First-principles data

* gas-to-solid reaction forming one Ru(s) from RuO₄(g) and 8/3 NH₃(g), with 4/3 N₂(g) and 4 H₂O(g) as by-products: r2SCAN+rVV10//rev-vdW-DF2 (remark: this method missed its lab check, putting depositions too far uphill) electronic reaction energy ΔEr -4.53 eV, ΔrG at 200 °C, pi = 1 bar for every gas -5.84 eV, ΔrG at 300 °C, pi = 1 bar for every gas -6.10 eV, ΔrG at 400 °C, pi = 1 bar for every gas -6.35 eV
* reaction MoH2(EtCp)2(g) + 14 HCOOH(g) → Mo(s) + 28 CO(g) + 24 H2(g): optB88-vdW//rev-vdW-DF2 (remark: this method missed its lab check, putting depositions too far uphill) electronic reaction energy ΔEr 33.06 eV, ΔrG at 200 °C, pi = 1 bar for every gas 2.47 eV, ΔrG at 300 °C, pi = 1 bar for every gas -2.64 eV, ΔrG at 400 °C, pi = 1 bar for every gas -7.79 eV
* reaction Rh(hfac)(CO)2(g) + 2 NH3(g) → Rh(s) + CF3CHO(g) + 2 HCN(g) + 3 CO(g) + 1/2 H2(g) + 3 HF(g), hfac: hexafluoroacetylacetonate: RPBE//rev-vdW-DF2 (remark: this method missed its lab check, putting depositions too far uphill) electronic reaction energy ΔEr 4.34 eV, ΔrG at 200 °C, pi = 1 bar for every gas -1.13 eV, ΔrG at 300 °C, pi = 1 bar for every gas -2.14 eV, ΔrG at 400 °C, pi = 1 bar for every gas -3.15 eV
* process IrH(PF₃)₄(gas) + 1/2 HCOOH(gas) → Ir(solid) + 4 PF₃(gas) + 1/2 HCHO(gas) + 1/2 H₂O(gas): optB88-vdW//rev-vdW-DF2 (remark: this method missed its lab check, putting depositions too far uphill) electronic reaction energy ΔEr 2.16 eV, ΔrG at 200 °C, pi = 1 bar for every gas -0.74 eV, ΔrG at 300 °C, pi = 1 bar for every gas -1.29 eV, ΔrG at 400 °C, pi = 1 bar for every gas -1.83 eV